Simulation summary

| crystal | symmetry | system | functional | remark | result |
|---|---|---|---|---|---|
| monoclinic HfO₂ | #14 | S atom occupying an O lattice site (SO), on the O site with 3 Hf neighbours at a mean 2.08 Å, net spin 0 μB at charge +6 and 1 μB at charge +5, in a metastable form at charge +5 | r²SCAN | it has rearranged away from the named sites; the same atoms are lower as another defect; one charge is never the lowest (negative U); an unsure charge correction | mass-weighted lattice relaxation ΔQ between the +6 and +5 charge states 4.09 amu^½ Å; maximum atomic displacement between charge states +6 and +5 0.45 angstrom |
| the gas-phase reaction In(OEt)3 → In(OH)(OEt)2 + C2H4 | - | - | ωB97M-V//PBE0-D3(BJ) | not checked against measurements | enthalpy of reaction at 298 K 52.8 kJ/mol; ΔG (298 K, 1 bar) 4 kJ/mol; ΔG (500 K, 1 bar) -32 kJ/mol; ΔG (700 K, 1 bar) -67 kJ/mol |
| B3 AlAs | - | interstitial H (Hᵢ), charge -1, no free-carrier scattering, 1e20 defects/cm³ | r2SCAN + T-matrix and Boltzmann transport | this method missed its lab check on dopants that give free carriers; the defect's scattering is probably a little low | mean phonon-defect scattering rate τ⁻¹ at a frequency of 0.5 THz 0.013 ns⁻¹; mean phonon-defect scattering rate τ⁻¹ at a frequency of 1 THz 0.24 ns⁻¹; mean phonon-defect scattering rate τ⁻¹ at a frequency of 1.5 THz 1.7 ns⁻¹; mean phonon-defect scattering rate τ⁻¹ at a frequency of 2 THz 15 ns⁻¹; mean phonon-defect scattering rate τ⁻¹ at a frequency of 3 THz 71 ns⁻¹; mean phonon-defect scattering rate τ⁻¹ at a frequency of 4 THz 46 ns⁻¹ |
| Al(CH3CH(CH2)CH3)3 adsorbed on Al-terminated θ-CuAl2(001) precovered with 1.1 acac per nm² | - | 1.83 nm² cell, acac: acetylacetonate | rev-vdW-DF2 | the surface itself rearranges | q_Bader(ads) -0.47 e; adsorption-induced work function change -0.24 eV; wavenumber of the stiffest harmonic adsorbate mode 3010 cm-1 |
| wurtzite OZn | #186 | complex formed by an O monovacancy and a Zn monovacancy (VO–VZn), charge +1, spin 1/2, about C1 symmetry | r2SCAN on HSE06 geometries | - | spin population summed over all O atoms 0.91 electrons; spin population summed over all Zn atoms 0.09 electrons |
| L12 NbRu₃ | - | - | RPBE + Boltzmann transport with electron-phonon scattering | the same calculation in r2SCAN missed its lab check | phonon contribution to the electrical resistivity at 295 K 13.9 μΩ·cm; carrier mean free path of the electrons at 295 K, as the ρλ product over the electron-phonon resistivity 3.56 nm |
| Al_Mo substitutional defect at the (114) symmetric [1-10]-tilt grain boundary in C11b MoSi₂ | - | one solute atom per 0.81 nm² | r²SCAN | not checked against measurements | solute segregation energy to the energetically preferred site from a substitutional site in bulk MoSi₂ (negative if bound) -1.80 eV |
| bare Mo(110) | - | Mo(CO)6 adsorbed on a full inhibitor layer of bis(dimethylamino)dimethylsilane (bound by SiMe2(NMe2)2 → SiC6H17N2* + ½ H2; 2.0 per nm²), less one molecule per cell,, 1.54 nm² cell | r2SCAN+rVV10 | not checked against measurements | non-dissociative adsorption energy (negative if bound) -0.63 eV |
| Ge | Fd-3m | recoiling Ge atom, bonded to 4 Ge, 144-atom cell at 0 K, kicked along [-1 -0.52 -0.09], 43° from pointing at a bonded neighbour, on a line that passes 1.2 Å from the Ge atom 3.8 Å ahead | r2SCAN molecular dynamics | - | maximum displacement of the primary knock-on atom after a recoil of 17.2 eV 4.71 angstrom |
| a shorted capacitor of polar (Pca21) Hf0.5Zr0.5O2 (111) between Ti(0001) electrodes | - | 6 cation planes thick, ordered alloy, hcp Ti strained to fit the film, abrupt single-domain model, polarization counted from cubic fluorite | TASK on r2SCAN+rVV10 geometries | not checked against measurements; the electrode is strained by up to 7.9%; an electrode reconstructed | out-of-plane internal field E_int in the film (positive if parallel to the polarization) 1.2 MV/cm |
| the gas-phase reaction Zn(OMe)2 → Zn(OMe) + OMe | - | - | a collision-limit estimate on r2SCAN-D4//PBE0-D3(BJ) | not checked against measurements | log10 k∞ (s⁻¹), upper bound, 200 °C -16.7; log10 k∞ (s⁻¹), upper bound, 300 °C -10.5; log10 k∞ (s⁻¹), upper bound, 400 °C -6.2 |
| amorphous InGaZnO4 | - | O atom (bonded to 1 In and 2 Ga; 3.57 Å from the defect) at an O vacancy (charge +2; the missing O was bonded to 1 In, 1 Ga and 1 Zn; nearest metals Ga at 2.3 Å, In at 2.5 Å, Zn at 2.7 Å, Ga at 2.7 Å and Ga at 3.2 Å) | LAK on r2SCAN geometries | such values missed their lab check; a learned potential made the glass | oxygen-17 quadrupolar coupling C_Q 3.61 MHz |
| rutile cell of 8 TiO₂ formula units in which silicon replaces 1 of the titanium atoms | - | (101) film clamped to the lattice of MoO2, space group P1, the ideal rutile cell's axes, single domain at 0 K and fixed strain | PBEsol | the same calculation in r2SCAN+rVV10 missed its lab check; the cell is polar, so this may be a frozen ferroelectric's response; undoped rutile TiO2 comes out much too soft | average static dielectric constant 82.2; total (electronic + ionic) out-of-plane dielectric constant 60.4; static εr (E ∥ a) 74.6; zero-frequency dielectric constant for E ∥ b 87.3; εc(0) 84.7 |
| short-circuited metal-ferroelectric-metal capacitor of P4mm BaTiO₃(001) with SrO-terminated SrRuO₃(001) as the metal | - | 17 cation planes thick, ending in TiO2, at -1% biaxial strain, cubic perovskite SrRuO3 strained to fit the film, abrupt single-domain model | r2SCAN+rVV10 | not checked against measurements | relative change in out-of-plane lattice spacing from bulk to film center at the same in-plane lattice -1.1 %; bulk ⟨Δz⟩ (mean out-of-plane polar cation–anion offset) 0.17 angstrom |
| 6-atom cobalt cluster adsorbed on θ-TaN(0001) whose next N sites are all filled by NH | - | lowest form found, unreacted with the surface | RPBE | the same calculation in r2SCAN+rVV10 missed its lab check; rests on an intact structure that is metastable against reacting with the surface; an idealized termination | Eb = [n E_adatom/slab − E_cluster/slab − (n − 1) E_slab]/n 0.43 eV; energy to remove one atom from the cluster as an isolated adatom 0.50 eV; energy per atom relative to the bulk metal 1.92 eV; E_bind per atom, free-atom reference (positive = stable) 2.43 eV; E_4 + E_2 − EN (adsorbed clusters, N the total number of atoms) 0.74 eV; E_3 + E_3 − EN (adsorbed clusters, N the total number of atoms) -1.37 eV |
| second intermediate in Si–Ge bond cleavage of SiH(SiH₃)₂-GeH₃ (SiGe cluster model) by HF in water | - | 3 further explicit waters, etchant at 1 mol/L, associative path; at this point: with the bond broken and a new group on the center | ωB97M-V/SMD//B3LYP-D4 | - | Wiberg bond index (WBI) for the Si-Ge bond to the departing group 0.07; charge of the central Si in Knizia's intrinsic atomic orbital scheme 0.68 e; net atomic charge of the leaving Ge from IAO population analysis -0.28 e; Si-F WBO (newly formed bond) 0.54 |
| C | Fd-3m | interstitial B, charge -1 | r²SCAN | - | shortest B–C distance around B (×3) 1.58 angstrom; B–C bond-stretching force constant (3 nearest C neighbours) 15.4 eV/Å²; distance between B and its 4th closest C neighbour 1.61 angstrom; spring constant along the line from boron to the 4th closest carbon atom 11.6 eV/Å² |
| the gas-phase ligand exchange Ga(CH3)3 + Zn(C2H5)2 → Ga(C2H5)(CH3)2 + Zn(C2H5)(CH3) | - | - | r2SCAN-D4 on a saddle from the learned potential OrbMol-v2 | not checked against measurements; DFT didn't confirm this saddle | electronic energy of the singlet transition state relative to the separated reactants -31.9 kJ/mol |
| O vacancy with 2 added H atoms near the amorphous Al₂O₃/bixbyite In₂O₃(001) interface | - | 1.9 Å into the amorphous Al2O3 from interface 1 | HISS | one site in one model; the passivant doesn't stay bonded at the defect; includes a wider rearrangement of the stack; the same calculation in HSE06 missed its lab check | +4/+2 transition level above the VBM of bixbyite In₂O₃ 3.48 eV |
| gaseous NbMeF4 | - | - | PBE0-D3(BJ) | - | central-atom-to-ligand Nb-C distance 2.125 angstrom; minimum Nb-F distance from the central atom to a ligand 1.839 angstrom; longest center-to-ligand Nb-F distance 1.869 angstrom; intrinsic atomic orbital partial charge on the central niobium 2.04 e; q(Nb) of the central atom from Bader analysis 2.88 e |
| CH* on Co/Si-terminated CoSi(100) | - | 1.17 nm² cell | RPBE//rev-vdW-DF2 | not checked against measurements | average formation energy per adsorbed species at 0.9 per square nanometre, relative to CH₄ and H₂ in the gas phase 1.71 eV; average formation energy per adsorbed species at 3.4 per square nanometre, relative to CH₄ and H₂ in the gas phase 1.71 eV; average formation energy per adsorbed species at 5.1 per square nanometre, relative to CH₄ and H₂ in the gas phase 1.78 eV; average formation energy per adsorbed species at 6.8 per square nanometre, relative to CH₄ and H₂ in the gas phase 2.08 eV; average formation energy per adsorbed species at 10.2 per square nanometre, relative to CH₄ and H₂ in the gas phase 2.34 eV |
| acid dissociation [FeF₂(H₂O)₄]⁺ ⇌ [FeF₂(OH)(H₂O)₃] + H⁺ in water | - | - | ωB97M-V/SMD//B3LYP-D4 with 12 explicit outer waters | this method missed its lab check; the method's mean absolute error on like measurements is 1.6 log units | acidity constant pK_a at 25 °C 4.2; standard reaction free energy ΔG° at 25 °C 23.7 kJ/mol |
| the aqueous cleavage of the Si-O bond of SiH3-OSiH3 (a cluster model of hydrogen silsesquioxane) by HF | - | 3 further explicit waters, etchant at 1 mol/L, associative path | PBE0-D3(BJ)/SMD//B3LYP-D4 | this method missed its lab check; no saddle was found, so a constrained structure stands in for it | TS3 free energy vs. free reactants (Si-O bond rupture, 25 °C) 30.5 kJ/mol |
| gaseous ReOF5⁺ | - | doublet, cation of: pentafluorooxorhenium | ωB97X-D3(BJ) | - | d(Re–O) 1.628 angstrom; shortest Re–F bond length (central atom to ligand) 1.796 angstrom; longest center-to-ligand Re–F distance 2.582 angstrom; smallest fluorine–rhenium–fluorine angle 76 deg; largest angle subtended at Re by two F atoms 155 deg; smallest ∠(F–Re–O) 102 deg |